Relaxed structures from a DFT study of O on P's site at the Ga core of the Lomer edge dislocation in GaP (F-43m)

They can include metastable forms and reference structures, such as a clean host or a free molecule. Learned potentials proposed many of the starting structures, and made any amorphous part.

The defect in the dipole's cell (Ga280OP279, net moment 1 μB), relaxed in r2SCAN:
560
Lattice="19.1433 -19.3605 -1.9294 19.1434 19.3605 1.9258 0 0 15.4207" pbc="T T T"
P 10.207 -5.168 -0.055
Ga 19.163 -17.295 -0.003
P 21.184 -15.92 -0.003
P 17.368 -15.85 -0.003
Ga 19.657 -11.764 -0.003
Ga 23.495 -11.815 -0.001
Ga 15.89 -11.644 -0.015
Ga 12.146 -11.506 -0.004
P 25.491 -10.469 -0.003
P 21.597 -10.388 -0.002
P 10.207 -10.252 0
P 17.816 -10.329 -0.004
P 14.052 -10.222 -0.027
Ga 8.292 -6.412 0.01
Ga 12.123 -6.411 0.009
Ga 15.881 -6.307 0.003
Ga 19.602 -6.22 -0.001
Ga 23.461 -6.208 -0.002
Ga 27.386 -6.141 -0.003
Ga 31.316 -6.141 -0.003
P 6.455 -5.025 0.001
P 13.96 -5.026 0.001
P 17.664 -4.837 -0.001
P 21.476 -4.826 -0.002
P 25.364 -4.774 -0.002
P 33.338 -4.774 -0.004
P 29.351 -4.681 -0.003
Ga 9.002 -1.251 -0.037
Ga 11.414 -1.251 -0.037
Ga 5.319 -0.791 0.003
Ga 15.096 -0.791 0.001
Ga 1.461 -0.71 0
Ga 18.955 -0.711 -0.002
Ga 22.842 -0.667 -0.002
Ga 35.861 -0.666 -0.004
Ga 26.78 -0.581 -0.003
Ga 31.92 -0.581 -0.003
P 18.78 -18.638 1.926
Ga 21.395 -14.553 1.924
Ga 17.583 -14.487 1.921
P 23.413 -13.219 1.924
P 19.547 -13.129 1.924
P 15.827 -12.975 1.916
Ga 10.207 -8.964 1.928
Ga 14.069 -8.962 1.924
Ga 17.83 -8.994 1.926
Ga 21.607 -8.998 1.925
Ga 25.488 -9.036 1.924
P 8.275 -7.701 1.93
P 12.139 -7.701 1.929
P 15.951 -7.624 1.927
P 19.696 -7.59 1.926
P 23.537 -7.615 1.925
P 27.416 -7.579 1.924
Ga 10.207 -3.879 1.903
Ga 6.565 -3.717 1.929
Ga 13.85 -3.717 1.929
Ga 17.478 -3.479 1.927
Ga 21.298 -3.449 1.926
Ga 25.238 -3.372 1.926
Ga 33.464 -3.371 1.924
Ga 29.35 -3.241 1.925
P 8.446 -2.44 1.919
P 11.968 -2.44 1.919
P 4.911 -2.13 1.928
P 15.504 -2.13 1.927
P 19.294 -2.06 1.926
P 23.154 -2.03 1.926
P 35.548 -2.03 1.924
P 27.16 -1.926 1.925
P 31.54 -1.927 1.925
Ga 7.871 1.803 1.916
Ga 12.544 1.803 1.916
Ga 3.884 2.011 1.927
Ga 16.531 2.011 1.925
Ga 20.395 2.066 1.925
Ga 24.164 2.127 1.925
Ga 34.535 2.125 1.924
Ga 27.697 2.567 1.926
Ga 30.999 2.565 1.925
P 10.207 2.966 1.922
P 6.001 3.307 1.919
P 14.414 3.307 1.918
P 18.374 3.441 1.925
P 22.188 3.513 1.924
P 25.757 3.774 1.925
P 32.942 3.771 1.924
P 29.349 4.115 1.926
Ga 8.27 7.406 1.927
Ga 12.145 7.406 1.927
Ga 16.063 7.546 1.928
Ga 19.899 7.598 1.924
Ga 23.667 7.718 1.912
Ga 27.411 7.855 1.922
P 10.207 8.87 1.927
P 14.067 8.892 1.927
P 17.96 8.974 1.926
P 21.741 9.032 1.923
P 25.506 9.14 1.9
Ga 19.956 13.141 1.926
Ga 23.677 13.054 1.93
Ga 16.098 13.153 1.926
P 18.082 14.535 1.926
P 21.894 14.523 1.927
Ga 21.974 4.875 3.848
P 23.729 6.388 3.843
P 31.283 6.576 3.85
Ga 19.159 -17.289 3.853
P 21.183 -15.918 3.853
P 17.364 -15.84 3.854
Ga 19.662 -11.766 3.853
Ga 23.497 -11.816 3.85
Ga 15.907 -11.665 3.853
Ga 12.147 -11.508 3.854
P 25.493 -10.47 3.851
P 21.601 -10.389 3.852
P 10.207 -10.254 3.854
P 14.074 -10.254 3.854
P 17.822 -10.333 3.853
Ga 8.293 -6.406 3.854
Ga 12.121 -6.407 3.853
Ga 15.882 -6.309 3.854
Ga 19.604 -6.22 3.853
Ga 23.462 -6.209 3.852
Ga 27.386 -6.141 3.852
Ga 31.315 -6.141 3.852
P 10.207 -5.155 3.852
P 6.453 -5.026 3.854
P 13.962 -5.027 3.854
P 17.666 -4.839 3.853
P 21.478 -4.826 3.853
P 25.365 -4.775 3.853
P 33.336 -4.774 3.852
P 29.351 -4.681 3.852
Ga 8.997 -1.201 3.854
Ga 11.418 -1.201 3.854
Ga 5.316 -0.792 3.855
Ga 15.098 -0.792 3.854
Ga 1.458 -0.707 3.856
Ga 18.958 -0.707 3.854
Ga 22.844 -0.665 3.854
Ga 35.859 -0.664 3.852
Ga 26.78 -0.579 3.853
Ga 31.919 -0.579 3.853
P 7.426 0.5 3.854
P 12.989 0.499 3.854
P 3.516 0.667 3.855
P 16.899 0.667 3.853
P 20.779 0.722 3.855
P 24.655 0.803 3.853
P 34.046 0.801 3.853
P 28.23 1.293 3.855
P 30.468 1.292 3.853
Ga 10.207 4.436 3.853
Ga 6.161 4.691 3.854
Ga 14.254 4.691 3.853
Ga 18.163 4.808 3.853
Ga 25.657 5.095 3.851
Ga 33.042 5.093 3.85
Ga 29.35 5.364 3.85
P 8.25 5.954 3.854
P 12.165 5.954 3.853
P 16.144 6.142 3.853
P 20.009 6.233 3.852
P 27.418 6.576 3.85
Ga 10.207 10.318 3.854
Ga 14.07 10.325 3.854
Ga 17.95 10.364 3.853
Ga 21.728 10.367 3.853
Ga 25.488 10.399 3.851
P 16.02 11.746 3.853
P 23.607 11.737 3.853
P 12.142 11.782 3.854
P 19.861 11.771 3.853
Ga 18.26 15.912 3.854
Ga 22.08 15.881 3.855
P 20.264 17.301 3.854
P 18.781 -18.64 5.78
Ga 21.393 -14.551 5.78
Ga 17.582 -14.486 5.786
P 23.407 -13.209 5.78
P 19.546 -13.128 5.782
P 15.826 -12.974 5.791
Ga 10.207 -8.965 5.78
Ga 14.069 -8.962 5.783
Ga 17.83 -8.995 5.781
Ga 21.608 -8.999 5.78
Ga 25.488 -9.036 5.779
P 8.276 -7.701 5.778
P 12.139 -7.701 5.778
P 15.951 -7.624 5.781
P 19.696 -7.59 5.78
P 23.537 -7.615 5.78
P 27.415 -7.579 5.779
Ga 10.207 -3.879 5.8
Ga 6.565 -3.717 5.779
Ga 13.85 -3.717 5.778
Ga 17.478 -3.48 5.779
Ga 21.299 -3.449 5.78
Ga 25.238 -3.372 5.78
Ga 33.464 -3.371 5.779
Ga 29.35 -3.242 5.78
P 8.446 -2.44 5.79
P 11.969 -2.441 5.79
P 4.911 -2.13 5.782
P 15.504 -2.129 5.781
P 19.294 -2.06 5.781
P 23.154 -2.031 5.781
P 35.547 -2.03 5.779
P 27.16 -1.927 5.78
P 31.54 -1.927 5.78
Ga 7.87 1.804 5.792
Ga 12.545 1.803 5.792
Ga 3.883 2.012 5.783
Ga 16.533 2.012 5.781
Ga 20.399 2.072 5.781
Ga 24.164 2.131 5.781
Ga 34.535 2.128 5.78
Ga 27.698 2.571 5.781
Ga 30.999 2.57 5.779
P 10.207 2.967 5.785
P 6 3.308 5.789
P 14.415 3.308 5.789
P 18.376 3.443 5.782
P 22.192 3.523 5.781
P 25.756 3.778 5.78
P 32.942 3.775 5.78
P 29.348 4.122 5.78
Ga 8.27 7.406 5.78
Ga 12.144 7.406 5.78
Ga 16.06 7.545 5.779
Ga 19.894 7.597 5.78
Ga 23.65 7.697 5.78
Ga 27.41 7.853 5.78
P 10.207 8.87 5.781
P 14.065 8.891 5.781
P 17.956 8.972 5.78
P 21.735 9.029 5.78
P 25.483 9.107 5.78
Ga 19.954 13.141 5.781
Ga 23.676 13.052 5.78
Ga 16.096 13.153 5.781
P 18.08 14.535 5.781
P 21.892 14.522 5.781
Ga 19.162 -17.294 7.708
P 21.182 -15.918 7.708
P 17.367 -15.849 7.709
Ga 19.657 -11.764 7.71
Ga 23.493 -11.811 7.708
Ga 15.89 -11.643 7.722
Ga 12.146 -11.507 7.713
P 25.49 -10.467 7.707
P 21.595 -10.386 7.709
P 10.207 -10.252 7.708
P 17.815 -10.329 7.711
P 14.051 -10.221 7.735
Ga 8.29 -6.412 7.698
Ga 12.124 -6.412 7.698
Ga 15.881 -6.307 7.705
Ga 19.602 -6.22 7.707
Ga 23.461 -6.209 7.707
Ga 27.386 -6.141 7.707
Ga 31.316 -6.141 7.707
P 6.454 -5.025 7.707
P 13.96 -5.025 7.707
P 17.664 -4.838 7.707
P 21.476 -4.826 7.708
P 25.364 -4.775 7.708
P 33.338 -4.774 7.707
P 29.351 -4.682 7.707
Ga 9.001 -1.251 7.746
Ga 11.413 -1.252 7.746
Ga 5.319 -0.79 7.707
Ga 15.096 -0.79 7.706
Ga 1.46 -0.709 7.709
Ga 18.956 -0.709 7.708
Ga 22.842 -0.665 7.708
Ga 35.86 -0.664 7.706
Ga 26.78 -0.58 7.707
Ga 31.92 -0.579 7.707
P 7.442 0.473 7.73
P 12.973 0.472 7.729
P 3.517 0.667 7.711
P 16.898 0.667 7.709
P 20.778 0.721 7.708
P 24.654 0.802 7.707
P 34.047 0.8 7.707
P 28.23 1.292 7.707
P 30.468 1.291 7.706
Ga 10.207 4.444 7.709
Ga 6.153 4.708 7.709
Ga 14.261 4.707 7.708
Ga 18.165 4.81 7.709
Ga 21.975 4.876 7.713
Ga 25.658 5.096 7.709
Ga 33.042 5.093 7.709
Ga 29.351 5.364 7.71
P 8.248 5.96 7.709
P 12.166 5.96 7.709
P 16.151 6.151 7.709
P 20.011 6.235 7.709
P 23.73 6.389 7.718
P 27.418 6.577 7.71
P 31.283 6.576 7.71
Ga 10.207 10.318 7.708
Ga 14.07 10.325 7.708
Ga 17.95 10.363 7.708
Ga 21.728 10.367 7.708
Ga 25.488 10.399 7.71
P 16.02 11.746 7.709
P 23.607 11.738 7.707
P 12.142 11.781 7.709
P 19.861 11.771 7.708
Ga 18.26 15.911 7.709
Ga 22.08 15.881 7.707
P 20.264 17.3 7.708
P 10.207 -5.17 7.76
P 18.781 -18.641 9.635
Ga 21.394 -14.552 9.636
Ga 17.585 -14.492 9.636
P 23.407 -13.209 9.635
P 19.546 -13.129 9.636
P 15.828 -12.983 9.638
Ga 10.207 -8.973 9.633
Ga 17.82 -8.992 9.639
Ga 21.6 -8.995 9.637
Ga 25.485 -9.034 9.635
P 15.938 -7.616 9.637
P 19.685 -7.587 9.637
P 23.532 -7.614 9.636
P 27.414 -7.578 9.635
Ga 6.546 -3.72 9.633
Ga 13.868 -3.72 9.633
Ga 17.473 -3.48 9.634
Ga 21.294 -3.45 9.635
Ga 25.236 -3.373 9.635
Ga 33.466 -3.372 9.634
Ga 29.35 -3.242 9.635
P 4.911 -2.122 9.637
P 15.504 -2.122 9.636
P 19.29 -2.061 9.636
P 23.151 -2.032 9.636
P 35.55 -2.031 9.634
P 27.159 -1.927 9.635
P 31.541 -1.927 9.634
Ga 7.862 1.828 9.636
Ga 12.553 1.828 9.635
Ga 3.882 2.015 9.637
Ga 16.533 2.015 9.635
Ga 20.396 2.067 9.636
Ga 24.164 2.128 9.636
Ga 34.535 2.125 9.635
Ga 27.698 2.566 9.636
Ga 30.999 2.565 9.634
P 10.207 2.977 9.638
P 5.992 3.322 9.636
P 14.423 3.322 9.636
P 18.376 3.443 9.636
P 22.189 3.514 9.637
P 25.757 3.774 9.635
P 32.941 3.771 9.635
P 29.349 4.115 9.634
Ga 8.269 7.409 9.636
Ga 12.146 7.409 9.636
Ga 16.065 7.55 9.637
Ga 19.9 7.599 9.637
Ga 23.668 7.719 9.649
Ga 27.412 7.854 9.639
P 10.207 8.872 9.637
P 14.067 8.893 9.637
P 17.962 8.976 9.637
P 21.742 9.033 9.638
Ga 19.956 13.141 9.635
Ga 23.677 13.054 9.632
Ga 16.097 13.153 9.636
P 18.082 14.535 9.636
P 21.894 14.523 9.635
Ga 14.034 -8.916 9.67
P 8.333 -7.632 9.671
P 12.082 -7.632 9.671
P 8.464 -2.506 9.702
P 11.95 -2.507 9.703
P 25.506 9.141 9.661
Ga 10.206 -3.976 9.757
Ga 19.162 -17.294 11.563
P 21.182 -15.918 11.563
P 17.367 -15.849 11.564
Ga 19.659 -11.765 11.564
Ga 23.494 -11.812 11.563
Ga 15.901 -11.658 11.564
Ga 12.142 -11.514 11.565
P 25.49 -10.467 11.563
P 21.596 -10.387 11.564
P 10.207 -10.254 11.565
P 17.817 -10.331 11.564
P 14.061 -10.247 11.564
Ga 8.479 -6.272 11.564
Ga 11.936 -6.274 11.564
Ga 15.825 -6.315 11.565
Ga 19.574 -6.217 11.564
Ga 23.45 -6.209 11.563
Ga 27.383 -6.141 11.563
Ga 31.319 -6.141 11.562
O 10.207 -5.195 11.57
P 6.531 -5.016 11.565
P 13.885 -5.017 11.565
P 17.617 -4.839 11.564
P 21.457 -4.828 11.563
P 25.357 -4.776 11.563
P 33.344 -4.775 11.562
P 29.351 -4.682 11.562
Ga 8.996 -1.172 11.566
Ga 11.419 -1.173 11.566
Ga 5.314 -0.787 11.566
Ga 15.1 -0.787 11.565
Ga 1.459 -0.708 11.565
Ga 18.957 -0.709 11.563
Ga 22.842 -0.666 11.563
Ga 35.86 -0.665 11.561
Ga 26.779 -0.581 11.562
Ga 31.92 -0.581 11.562
P 7.418 0.513 11.564
P 12.996 0.512 11.564
P 3.514 0.669 11.565
P 16.901 0.669 11.563
P 20.778 0.72 11.564
P 24.654 0.801 11.563
P 34.046 0.798 11.562
P 28.23 1.29 11.563
P 30.468 1.289 11.561
Ga 10.207 4.448 11.564
Ga 6.154 4.708 11.565
Ga 14.261 4.708 11.564
Ga 18.164 4.809 11.564
Ga 21.971 4.871 11.564
Ga 25.658 5.091 11.564
Ga 33.041 5.089 11.563
Ga 29.351 5.356 11.563
P 8.248 5.962 11.565
P 12.166 5.962 11.564
P 16.151 6.152 11.564
P 20.011 6.233 11.564
P 23.728 6.379 11.565
P 27.42 6.57 11.563
P 31.281 6.57 11.563
Ga 10.207 10.319 11.564
Ga 14.073 10.326 11.565
Ga 17.957 10.366 11.565
Ga 21.739 10.369 11.566
Ga 25.525 10.445 11.596
P 16.025 11.747 11.564
P 23.621 11.745 11.564
P 12.144 11.782 11.564
P 19.873 11.774 11.565
Ga 18.264 15.911 11.564
Ga 22.085 15.88 11.562
P 20.268 17.299 11.564
Ga 10.207 -3.979 13.36
P 8.467 -2.505 13.429
P 11.948 -2.506 13.43
P 18.783 -18.642 13.49
Ga 21.394 -14.552 13.491
Ga 17.585 -14.493 13.491
P 23.407 -13.21 13.491
P 19.546 -13.13 13.491
P 15.828 -12.983 13.489
Ga 10.207 -8.972 13.496
Ga 17.82 -8.993 13.489
Ga 21.601 -8.996 13.491
Ga 25.485 -9.035 13.49
Ga 14.034 -8.916 13.459
P 8.332 -7.632 13.458
P 12.083 -7.633 13.458
P 15.938 -7.617 13.492
P 19.686 -7.587 13.49
P 23.532 -7.614 13.491
P 27.414 -7.579 13.49
Ga 6.548 -3.718 13.496
Ga 13.866 -3.719 13.495
Ga 17.472 -3.48 13.493
Ga 21.294 -3.45 13.491
Ga 25.235 -3.373 13.49
Ga 33.466 -3.372 13.489
Ga 29.35 -3.243 13.49
P 4.911 -2.123 13.494
P 15.503 -2.123 13.493
P 19.289 -2.062 13.49
P 23.151 -2.032 13.49
P 35.551 -2.032 13.489
P 27.159 -1.928 13.49
P 31.541 -1.928 13.49
Ga 7.862 1.828 13.493
Ga 12.553 1.828 13.493
Ga 3.882 2.015 13.494
Ga 16.533 2.015 13.492
Ga 20.396 2.066 13.491
Ga 24.163 2.127 13.491
Ga 34.535 2.124 13.49
Ga 27.698 2.564 13.491
Ga 30.999 2.563 13.49
P 10.207 2.976 13.49
P 5.992 3.322 13.493
P 14.423 3.322 13.492
P 18.376 3.442 13.492
P 22.189 3.514 13.491
P 25.757 3.772 13.491
P 32.941 3.769 13.49
P 29.348 4.114 13.49
Ga 8.269 7.409 13.492
Ga 12.146 7.409 13.492
Ga 16.064 7.549 13.492
Ga 19.898 7.597 13.491
Ga 23.656 7.704 13.491
Ga 27.415 7.847 13.491
P 10.207 8.872 13.492
P 14.067 8.893 13.492
P 17.961 8.975 13.492
P 21.74 9.03 13.491
P 25.497 9.115 13.491
Ga 23.733 13.046 13.491
Ga 19.985 13.144 13.492
Ga 16.109 13.153 13.492
P 18.101 14.533 13.491
P 21.941 14.522 13.491
P 7.442 0.473 15.399
P 12.973 0.472 15.399
P 3.518 0.666 15.42
P 16.897 0.666 15.418
P 20.777 0.718 15.418
P 24.654 0.8 15.418
P 34.047 0.798 15.417
P 28.23 1.29 15.419
P 30.468 1.289 15.418
Ga 10.207 4.444 15.42
Ga 6.154 4.707 15.421
Ga 14.261 4.707 15.42
Ga 18.164 4.809 15.419
Ga 21.971 4.87 15.418
Ga 25.658 5.091 15.417
Ga 33.041 5.089 15.417
Ga 29.351 5.357 15.418
P 8.248 5.96 15.419
P 12.166 5.96 15.419
P 16.151 6.151 15.42
P 20.01 6.233 15.418
P 23.728 6.379 15.416
P 27.42 6.57 15.418
P 31.281 6.57 15.418
Ga 10.207 10.318 15.42
Ga 14.073 10.326 15.42
Ga 17.956 10.365 15.419
Ga 21.738 10.369 15.417
Ga 25.525 10.445 15.386
P 16.025 11.747 15.419
P 23.62 11.745 15.418
P 12.144 11.782 15.42
P 19.872 11.774 15.418
Ga 18.264 15.911 15.419
Ga 22.086 15.88 15.42
P 20.269 17.299 15.417
